With r2SCAN meta-GGA, we obtain for tetragonal LiBe2AlSe4 [I-42m] a Vzz(Se) of -16.6 ×10²¹ V/m² and an EFG asymmetry (Se) of 0.30.
Calculations on tetragonal DyCuAs2 [P4/nmm] with r2SCAN meta-GGA yield a volume-normalised absorption cross-section of a small spherical particle in water over 400–700 nm of 16 μm²/μm³ and a volume-normalised absorption cross-section of a small spherical particle in water over 700–1350 nm of 6.1 μm²/μm³.
Calculations on tetragonal SrCuAl2Si [I4mm] with r2SCAN meta-GGA yield a ⟨V_Bader⟩(Sr) of 17.8 Å^3, a ⟨V_Bader⟩(Cu) of 24.3 Å^3, a ⟨V_Bader⟩(Al) of 11.6 Å^3 and a ⟨V_Bader⟩(Si) of 29.8 Å^3.
With r2SCAN meta-GGA, we obtain for cubic Cs2TlF6 [Fm-3m] a N(EF) with SOC of 0.84 per eV per atom.
With r2SCAN meta-GGA, we obtain for BaPt2P3 [P21/c] a C11 of 163 GPa, a C12 of 66.3 GPa, a C13 of 101 GPa, a C22 of 225 GPa, a C23 of 45.5 GPa and a C33 of 107 GPa.
Calculations on tetragonal Rh2CrGa [I4/mmm] with r2SCAN meta-GGA yield a Rh 4d partial density of states at the Fermi level per eV per Rh atom of 0.41, a Cr 3d partial density of states at the Fermi level per eV per Cr atom of 0.66, a Ga 4s partial density of states at the Fermi level per eV per Ga atom of 0.007 and a Ga 4p partial density of states at the Fermi level per eV per Ga atom of 0.12.
With r2SCAN meta-GGA, we obtain for La5Pt3 [P63/mcm] an electronic DOS at the Fermi energy of 0.87 per eV per atom.
With r²SCAN+rVV10, we obtain for C18H16FNO2 [P21] an average Bader charge of C of 0.11 e, an average Bader charge of H of 0.15 e, an average Bader charge of O of -1.28 e, an average Bader charge of N of -1.21 e and an average Bader charge of F of -0.69 e.
With r²SCAN+rVV10, we obtain for cubic PdP4F12 [I-43m] an effective mass of electrons of 4.20 m0.
Calculations on hexagonal Mg2CoGe [P63/mmc] with r2SCAN meta-GGA yield a ΔHf of -0.12 eV/atom.
With r²SCAN shifted to the HSE06 gap, we obtain for tetragonal BeMnGa4Se8 [P-4] a calculated absorption onset relative to the band gap of 0.04 eV, a direct absorption onset at α = 10 μm⁻¹ of 3.26 eV, an α at 589 nm (direct transitions only) of 0.00 per μm and a photovoltaic efficiency limit of a 0.5 μm film from direct optical transitions of 8.1 %.
Calculations on cubic CoIrAl2 [Fm-3m] with r2SCAN meta-GGA yield a largest on-site spin moment (sphere-integrated) of 0.93 Bohr magnetons.
With r2SCAN meta-GGA, we obtain for monoclinic RbBiMo2O8 (rubidium bismuth double molybdate) [P21/c] a ΔE(VB1–VB2) of 0.00 eV.
With r2SCAN meta-GGA, we obtain for SrAu [Cmcm] a compression modulus of 43 GPa.
With r2SCAN meta-GGA, we obtain for cubic Y7Al [Fm-3m] an unscreened Drude plasma energy of 2.22 eV, an energy of the lowest plasmon mode of 11.78 eV, a quasi-static Q_LSPR (−ε1/ε2) at 633 nm of 0.70, a total solar absorptance of an opaque surface of 38 %, a luminous transmittance of a 10 nm thick film of 35 % and an interband ε2 averaged over 800–2500 nm of 46.
Calculations on cubic Ni3AuN [Pm-3m] with r2SCAN meta-GGA yield a C11 of 341 GPa, a C12 of 164 GPa and a C44 of 61.3 GPa.
With r²SCAN+rVV10, we obtain for cubic La3CSb [Pm-3m] a shortest La–C distance of 2.58 Å and a shortest La–Sb distance of 3.65 Å.
Calculations on rhombohedral Sr2TeSe [R-3m] with r²SCAN+rVV10 yield an electron eff. mass (ab plane) of 0.37 m0 and a me* along c of 0.38 m0.
Calculations on monoclinic Tl2MnHf2S6 [C2/m] with r2SCAN meta-GGA yield a magnitude of the Mn spin magnetic moment with spin-orbit coupling of 4.35 Bohr magnetons.
With r2SCAN meta-GGA, we obtain for orthorhombic Y4Rh3Ge [Pmm2] a n(Y 4d) per atom summed over filled states of 1.9, an occupied Y 4d band center relative to the Fermi level of -2.02 eV, a n(Rh 4d) per atom summed over filled states of 8.5, an occupied Rh 4d band center relative to the Fermi level of -2.19 eV, a n(Ge 4s) per atom summed over filled states of 1.3 and an occupied Ge 4s band center relative to the Fermi level of -8.72 eV.
With r2SCAN meta-GGA, we obtain for trigonal Sr3MgGe2O8 [P-3m1] a pressure coefficient of the band gap dE_g/dP of 45.8 meV/GPa, a calculated slope of Eg versus the natural logarithm of volume of -4.60 eV, a calculated dE_g^dir/d ln V of -4.60 eV and a bulk modulus under hydrostatic loading of 101 GPa.
Calculations on Tl2NiGeO6 [C2/m] with r²SCAN+U yield a TCW of -26 K.
Calculations on tetragonal Cs2PtBr2F4 [I4/mmm] with r²SCAN+rVV10 yield a hole effective mass in the ab plane of 3.0 m0 and an effective hole mass along the crystallographic c axis of 1.4 m0.
Calculations on monoclinic Zn(BF4)F [C2/c] with r2SCAN meta-GGA yield a ratio of bulk to shear moduli (K/G) of 1.68, a longitudinal speed of sound of 4.15 km s⁻¹, a shear wave velocity of 2.39 km s⁻¹, an average acoustic velocity of 2.65 km s⁻¹, a Debye temperature (ΘD) of 346 K and a minimum lattice thermal conductivity of 0.95 W/(m K).
Calculations on monoclinic K2B12F12·2H2O [P21/c] with r2SCAN meta-GGA yield a n(O 2p) per atom summed over filled states of 5.0, a centre of gravity of the occupied O 2p states with respect to the top of the valence band of -3.91 eV, a n(F 2p) per atom summed over filled states of 5.5 and a centre of gravity of the occupied F 2p states with respect to the top of the valence band of -5.11 eV.
Calculations on hexagonal Yb2Co12P7 [P-6] with r2SCAN meta-GGA yield an unscreened Drude plasma energy of 1.36 eV, a minimum Drude plasma frequency over polarization directions of 1.03 eV, a total solar absorptance of an opaque surface of 46 %, a luminous transmittance of a 10 nm thick film of 23 % and an interband ε2 averaged over 800–2500 nm of 35.
Calculations on monoclinic C8H14O10S2 [P21] with r²SCAN+rVV10 yield an average Bader charge of C of 0.45 e, an average Bader charge of H of 0.18 e, an average Bader charge of O of -1.27 e and an average Bader charge of S of 3.25 e.
With r²SCAN+U+rVV10, we obtain for monoclinic Tl2In2CrCl6 [C2/m] an energy offset ΔE to the next same-spin valence band of 0.41 eV.
Calculations on Ca3Br5Cl [Cmmm] with r²SCAN+rVV10 yield a n(Br 4p) per atom summed over filled states of 5.8, a centre of gravity of the occupied Br 4p states with respect to the top of the valence band of -1.33 eV, a n(Cl 3p) per atom summed over filled states of 5.8 and a centre of gravity of the occupied Cl 3p states with respect to the top of the valence band of -2.07 eV.
Calculations on tetragonal CrSnVO6 [P42nm] with r²SCAN+U yield a ΔHf of -2.14 eV/atom.
With r²SCAN+rVV10, we obtain for rhombohedral La4N3 [R-3m] a C11 of 145 GPa, a C12 of 51.9 GPa, a C13 of 37.6 GPa, a C33 of 117 GPa, a C44 of 8.8 GPa and a C14 of 0.5 GPa.
Calculations on triclinic PuSbO4(OH)2 [P-1] with r2SCAN meta-GGA yield a me* at 11° from c of 2.4 m0, a me* at 11° from the (100) plane normal of 6.8 m0 and an electron effective mass me* (23° off the b-axis) of 29 m0.